Crystal, Space group, System, Method, Remark, Result
alpha-Al2O3, R-3c, "Hf–C complex (Hf_{Al}–C_{O}), charge 0, spin 1/2, about C1 symmetry, nucleus: Hf with 5 O at 1.99 to 2.15 Å and 1 C at 2.05 Å, part of the defect, 2.05 Å from the atom with the most spin", HSE06, the isotropic part lacks core polarization, principal component of A(¹⁷⁷Hf) with the smallest absolute value 194 MHz; hafnium-177 hyperfine interaction tensor eigenvalue with the middle absolute value 195 MHz; ¹⁷⁷Hf HFC principal value A_ii (greatest in magnitude) 255 MHz
"Si (001) (2×1 phase, H-capped elsewhere)", -, "band of the antisymmetric Ge-H stretch of GeH3 bonded to Ge (mixed with the antisymmetric Ge-H stretch of GeH3 bonded to Si; 2 modes per cell) at the reacting site after the step Ge2H6(g) → GeH3* + GeH3* (at the two atoms of one dimer (bare Si and bare Ge)), cell area 2.4 nm²", PBEsol, the product may have lower forms, intensity-weighted centroid of the harmonic frequencies 2087 1/cm
aqueous oxidation of the Si-Si bond of Si(OH)3-SiH2BH3⁻ (a cluster model of boron-doped silicon) by H2O2, -, "concerted oxidation with 3 additional explicit waters, etchant concentration 1 mol L⁻¹", r2SCAN-D4/SMD//B3LYP-D4, this method missed its lab check; the change with temperature is unreliable; another saddle is lower in this method, log10 of the pseudo-first-order Eyring rate constant per bond in s⁻¹ at 80 °C and 1 mol/L etchant 0.4
porous carbon-doped oxide (SiCOH) with a methyl-to-silicon ratio of 2:3 (Si27C18O45H54 supercell), -, "reaction Si-CH3 + HBr → Si-Br + CH4 of one molecule with one Si-CH3 bond, averaged over 3 representative bonds", r2SCAN on r2SCAN+rVV10 geometries, "barely checked against measurements; the glass is a bond-switching model; probably about 0.2 eV too low, to judge by coupled cluster on molecules", transition-state energy relative to the gas-phase molecule and pristine glass 1.74 eV; activation energy relative to the molecule's lowest-energy state next to the bond 1.94 eV
HfO4Zr, Pc, "Ta–Si complex (Ta_{Hf}–Si_{Hf}), polar orthorhombic phase, Hf and Zr in alternate (001) planes, charge 0, spin 1/2, about C1 symmetry, nucleus: Zr with 7 O at 2.06 to 2.26 Å, 3.35 Å from the atom with the most spin", r2SCAN on HSE06 geometries, "not checked against measurements; this charge is never the stable one; the sign means little, as η is near 1", quadrupolar coupling constant of ⁹¹Zr -20.0 MHz
amorphous In-Zn-O with In:Zn = 2:1, -, "O atom (bonded to 2 In and 2 Zn; 2.94 Å from the defect) at interstitial H (charge -1; as a hydroxyl; nearest metals Zn at 2.4 Å, Zn at 2.7 Å, Zn at 2.7 Å, In at 2.8 Å and In at 2.9 Å)", LAK on r2SCAN geometries, "such values missed their lab check; a learned potential made the glass; it may ionize in a larger cell; metals trap two of the electrons, and in HSE06 such forms are almost never as stable as charge +1; includes a lasting rearrangement of the glass", ¹⁷O quadrupole coupling constant (C_Q) -2.87 MHz
(10-10) α-quartz SiO2 bearing 7.6 vicinal OH groups per nm², -, "etch step (*O)3Si(OH) + H2O(g) + H2O(g) → (*O)2Si(OH)2 + *OH + H2O(g) (H2O breaking the Si-O back bond, with a second H2O as the proton's relay), 1.31 nm² surface cell", r2SCAN+rVV10, not checked against measurements; a better way to the gas may need less, desorption energy of the gas-phase product 0.81 eV
interstitial Cd atom in porous organosilicate glass (SiCOH) with two methyls per three Si atoms, -, "charge state q = +1, electron chemical potential at midgap, average over the cells' most stable sites", HSE06 on r2SCAN geometries, not checked against measurements; the glass is a bond-switching model, dissolution energy with respect to a free Cd atom 1.07 eV
cubic diamond (C), -, "vacancy–Be complex (Vac_{C}–Be_{C}), minimum-energy configuration at every charge state", HSE06, -, "change in defect formation energy at -1.5% volumetric strain under hydrostatic deformation, charge state -1, Fermi level at the VBM 26 meV; change in defect formation energy at +1.5% volumetric strain under hydrostatic deformation, charge state -1, Fermi level at the VBM -44 meV; formation energy shift for q = -1 at E_F = E_V under -2% in-plane biaxial strain on (001), energetically preferred orientation -230 meV; formation energy shift for q = -1 at E_F = E_V under +2% in-plane biaxial strain on (001), energetically preferred orientation -488 meV; formation energy at -1% strain under [110] uniaxial stress relative to the unstrained crystal, charge state -1, energetically most favourable orientation, Fermi level at the valence band maximum -154 meV; formation energy at +1% strain under [110] uniaxial stress relative to the unstrained crystal, charge state -1, energetically most favourable orientation, Fermi level at the valence band maximum -224 meV"
amorphous In2O3 (a-In2O3), -, "In atom (with a share of the trapped electrons; neighbours O at 2.06, 2.13, 2.19 and 2.29 Å; nearest metal In at 2.93 Å; 2.93 Å from the defect) at interstitial H (charge -1; as a hydroxyl; nearest metals In at 2.4 Å, In at 2.6 Å, In at 2.6 Å, In at 2.9 Å and In at 2.9 Å)", LAK on r2SCAN geometries, "such values missed their lab check, which had only other elements; a learned potential made the glass; it may ionize in a larger cell; metals trap two of the electrons, and in HSE06 such forms are almost never as stable as charge +1; includes a lasting rearrangement of the glass", ¹¹⁵In nuclear quadrupole coupling constant (C_Q) 362 MHz; asymmetry parameter of the nuclear quadrupole interaction 0.60
β-Si3N4, P63/m, "Si on N's site next to Ti on Si's site, charge 0, spin 1/2, on the N site with 3 Si at a mean 1.73 Å, about Cs symmetry, nucleus: Si with 3 N at 1.85 to 1.99 Å, part of the defect, 2.64 Å from the atom with the most spin", DD-PBE0 on HSE06 geometries, the isotropic part lacks core polarization, ²⁹Si isotropic hyperfine coupling constant 4.25 MHz; anisotropic part b of the silicon-29 hyperfine interaction (where A∥ = a + 2b) -1.94 MHz
"OH-covered β-Ga2O3(010) (terminal hydroxyl density 5.8 nm⁻², bridging hydroxyl density 5.8 nm⁻²)", -, "O atom (bonded to C, and to Ga of the surface; accepting an H bond from O) of intact adsorbed HCOOH, adsorbed at an areal density of 0.73/nm²", r2SCAN+rVV10, "partly dissociated, with a bond stretched by over 18%; at best metastable, as a reacted form is lower", "O–C bond length 1.25 angstrom; bond length between adsorbate O and surface Ga 2.12 angstrom; hydrogen-bond distance to the H of the donor O–H group 1.92 angstrom; height along the surface normal, measured from the adsorbate-free slab's topmost heavy atom -0.4 angstrom"
HfSi2, Cmcm, "C49-type, c < a < b, uniaxial tensile stress along [010], other stress components zero", r2SCAN, this method missed its lab check, ideal tensile strength (first maximum of the true stress) 18.7 GPa; ideal strength to Young's modulus ratio 0.116
the gas-phase silylation Ni(tmeda)Cl2 + SiH4 → Ni(tmeda)(SiH3)Cl + HCl, -, tmeda: tetramethylethylenediamine, PW6B95-D3(BJ)//ωB97X-D3(BJ), not checked against measurements, ΔH of reaction at 298 K 131.1 kJ/mol
"reaction SiF3-SiH(SiH3)2 + F⁻ (Si-Si cleavage, aqueous, Si cluster model)", -, "microsolvated by 3 extra waters, 1 mol/L etchant, associative route, not the most favorable path found", LC-ωPBE-D3(BJ)/SMD//B3LYP-D4, "this method missed its lab check; rough, as a constrained structure stands in for a saddle", maximum Gibbs energy rise from the reactants or any minimum to a later transition state at 25 °C 77.2 kJ/mol
amorphous MgSiO3, -, "reaction Mg-O + NH3 → Mg-NH2 + H-O of one molecule with one Mg-O bond, at one 1.96 Å bond picked as typical, with the attacked Mg bonded to 4 O, and the leaving O to 1 Si and 3 Mg at angles of 90°, 95° and 156° to the bond", r2SCAN+rVV10, a learned potential made the glass; other bonds change too; the attacked bond doesn't fully break, zero-point vibrational energy (ZPVE) correction to the saddle-point energy relative to the free molecule and the gas-free glass 0.07 eV; ZPE(products) − ZPE(free reactant molecule) − ZPE(empty glass) 0.07 eV
p(2×2) asymmetric-dimer reconstruction of clean Ge(100), -, "C atom (bonded to O and Co; one of 5 alike) of intact adsorbed dicobalt hexacarbonyl tert-butylacetylene, adsorbed at an areal density of 0.78/nm²", HSE06 ΔSCF on r2SCAN+rVV10 geometries, "not checked against measurements; partly dissociated, with a bond stretched by over 18%; less sure, as electrons probably drifted into a level that the hole pulls down", "core-level C 1s binding-energy shift (relative to C bonded to O and Co in gaseous CCTBA, a mean over 6 such atoms) -1.12 eV"
a-InGaZnO (In:Ga:Zn = 3:1:1), -, "O atom (bonded to 1 In and 2 Ga; 2.15 Å from the defect) at interstitial H (charge +1; as a hydroxyl; nearest metals In at 2.6 Å, Ga at 2.7 Å, In at 2.7 Å, In at 2.8 Å and In at 2.8 Å)", r2SCAN, such values missed their lab check; a learned potential made the glass, ¹⁷O quadrupole coupling constant (C_Q) 5.63 MHz; asymmetry parameter of the nuclear quadrupole interaction 0.32
CH3CH2OH(ads) → CH2CH2OH(ads) + H(ads) on Ru(0001) at a CO precoverage of 9.8 nm⁻², -, surface cell area 1.02 nm², r2SCAN+rVV10//rev-vdW-DF2, the same calculation in rev-vdW-DF2 missed its lab check on clean surfaces' barriers; any barrier to entering the layer is left out, transition-state energy referenced to the vapour-phase reactant -0.25 eV
Cu2LaSi2, I4/mmm, -, TASK, not checked against measurements, "ballistic conductance per unit area across the (001) plane 0.499 ×10¹⁵ S/m²; ballistic conductance per unit area across the (100) plane 0.476 ×10¹⁵ S/m²; ballistic conductance per unit area across the (110) plane 0.447 ×10¹⁵ S/m²; ballistic conductance per unit area across the (101) plane 0.484 ×10¹⁵ S/m²; ballistic conductance per unit area across the (111) plane 0.459 ×10¹⁵ S/m²; ballistic conductance per area, mean over all planes 0.487 ×10¹⁵ S/m²"
surface reaction Al(CH3)2(ads) + WBr5(ads) → Al(CH3)2Br(ads) + WBr4(ads) on W(110), -, -, harmonic transition-state theory on optB88-vdW//rev-vdW-DF2, the same calculation in rev-vdW-DF2 missed its lab check on barriers; the saddle is mainly another motion than the bond's breaking; a reactant or product has no intact minimum; further bonds break past the saddle, "log10 of the forward rate coefficient in s⁻¹ per surface site at 200 °C, for unit coverages of the reactants 10.9; log10 of the forward rate coefficient in s⁻¹ per surface site at 300 °C, for unit coverages of the reactants 11.1; log10 of the forward rate coefficient in s⁻¹ per surface site at 400 °C, for unit coverages of the reactants 11.3"
intermediate minimum along the reaction coordinate for Al–N scission by HF in the water-solvated AlN model cluster Al(OH)2(H2O)-NH2, -, "3 further explicit waters, etchant at 1 mol/L, a path on which the metal first binds the new group; at this point: with the bond whole and a new group other than water on the metal", ωB97M-V/SMD//B3LYP-D4, -, WBI(Al–N_leaving) 0.35; IAO charge on the central Al atom 1.52 e; IAO-derived partial atomic charge on the N being displaced -0.80 e; new-bond Al–F Wiberg index 0.52
4H-CSi, -, "La-for-Si substitution, 4H, Si(k) site, neutral charge state, 1 unpaired electron", PBEsol, "from a small supercell, whose images affect the defect strongly", minimum lanthanum–carbon separation r_min 2.27 angstrom; La–C distance (2nd to 4th nearest C atoms) 2.30 angstrom
NV2, P-31m, "boron trapped by the nitrogen vacancy, lowest-energy N site, B coordinated to 6 V", PBEsol on rescaled r2SCAN geometries, "not checked against measurements; the lowest interstitial has a host atom off its site, which may take a high barrier to reach; in the undisturbed crystal it would dissolve less, bind to vacancies more strongly and perhaps move faster", "ZPE-uncorrected E_bind(B_i–vacancy) with attraction taken as positive 1.92 eV; zero-point-corrected vacancy binding energy E_bind of interstitial B (ZPE from r2SCAN, positive when binding is favorable) 1.92 eV"
Ga substituting for Si near the Si3N4/Al0.25Ga0.75N interfaces on both polar faces, -, "2.8 Å into the amorphous Si3N4 from interface 2, the N face, (000-1), of Al0.25Ga0.75N against Si3N4, at a site bonded to 4 N, Fermi level at the VBM of Al0.25Ga0.75N, against α-Ga and Si", r2SCAN, one site in one model; not converged with the cell's size; not checked against measurements, defect formation energy E_f for q = +1 -0.60 eV; defect formation energy E_f for q = 0 0.74 eV; defect formation energy E_f for q = -1 1.82 eV; defect formation energy E_f for q = -3 9.79 eV
excess Ti atom in non-crystalline Si3N4, -, "most stable site in each amorphous cell, cell-averaged", r2SCAN+rVV10 on r2SCAN geometries, not checked against measurements; a learned potential made the glass; the guest binds to a flaw of the glass in some cells; charge or spin leaves the guest in some cells, (3+/2+) triple donor level above the valence band 0.88 eV; (2+/+) double donor level above the valence band 1.21 eV
reaction Pt(MeCp)(CH3)3* → Pt(cyclo[C(CH2)CHCHCHCH])(CH3)3* + H* on Pt(111), -, -, harmonic transition-state theory on optB88-vdW//rev-vdW-DF2, the same calculation in rev-vdW-DF2 missed its lab check on barriers, log10 of the forward rate constant in s⁻¹ at 200 °C 5.5; log10 of the forward rate constant in s⁻¹ at 300 °C 6.9; log10 of the forward rate constant in s⁻¹ at 400 °C 7.8; log₁₀ of the surface reaction probability per collision from the gas phase at 300 °C 0.0
"single Re_ad on clean W2N(001) (β-Mo2N type, tetragonal)", -, -, transition-state theory on RPBE with rev-vdW-DF2's prefactor, "the same calculation in r2SCAN+rVV10 missed its lab check on barriers; the adatom is only metastable, as it can enter the surface; the adatom is metastable, as it's lower once it enters or rearranges the surface; functionals disagree on its spin; the surface is metastable, as it has a lower form", single-path hopping rate in the most favourable direction at 25 °C 6.7e-11 s⁻¹; single-path hopping rate in the most favourable direction at 100 °C 2e-06 s⁻¹; single-path hopping rate in the most favourable direction at 250 °C 0.26 s⁻¹; single-path hopping rate in the most favourable direction at 400 °C 180 s⁻¹
SiO2 on the polar faces of 4H-SiC, -, C atom (bonded to 1 H at 1.08 Å and 3 Si at 1.85 to 1.86 Å; bonded to the added H; 3.9 Å into the 4H-SiC from the interface at the Si face (0001) of 4H-SiC) at a Si vacancy with added 3 H (charge -1; 3.4 Å into the 4H-SiC from the interface at the Si face (0001) of 4H-SiC) in a stack, HSE06 ΔSCF, atoms' shifts narrowly missed their lab check; one small model of the interface, C 1s core-level shift relative to the same atom in the defect-free structure -0.50 eV
"clean Si(001)-2×1, strained by +1.5% in its plane", -, "neutral As atom on Si's site, 2.44 nm² supercell", HSE06-D3(BJ)//r2SCAN+rVV10, "a carrier lies partly on the slab's underside; its electronic state is in doubt; its k-points omit Γ, so the gap may be too wide; the reference's carrier lies at the surface, so it depends on that one's depth", "theoretical band gap of the slab with surface states, As at the sixth atomic layer 0.16 eV; highest occupied level of the slab (with As in the sixth atomic layer, relative to vacuum) -4.89 eV; lowest unoccupied level of the slab (with As in the sixth atomic layer, relative to vacuum) -4.73 eV; theoretical gap of the thin slab with its surface states (with As in the ninth atomic layer) 0.14 eV; highest occupied level of the slab (with As in the ninth atomic layer, relative to vacuum) -4.88 eV; lowest unoccupied level of the slab (with As in the ninth atomic layer, relative to vacuum) -4.74 eV"
baddeleyite (O2Zr), -, "Tc-for-Zr substitution, total magnetic moment 1 μB for q = -4 and 0 μB for q = -5", r2SCAN, one charge is never the lowest (negative U); the host also self-traps holes; such values missed their lab check, full width at half maximum of the emission band at 0 K for hole capture at charge -5 0.47 eV
single Ir adatom at a close-packed step on vicinal Ag(100), -, -, PBEsol, "the same calculation in r2SCAN+rVV10 missed its lab check on barriers; the adatom is metastable, as it's lower once it enters or rearranges the surface", "terrace hopping barrier, upper terrace 1.308 eV; activation energy for adatom hopping along the foot of the step 0.725 eV; barrier for adatom descent by rolling over the step edge, from the upper-edge site 1.768 eV; excess energy of the hop-down transition state over the terrace-hop transition state 0.487 eV; step-edge exchange barrier for downward transport, referenced to the adatom at the upper edge 0.335 eV; ESB for descent by exchange (descent transition state relative to terrace transition state) -0.947 eV"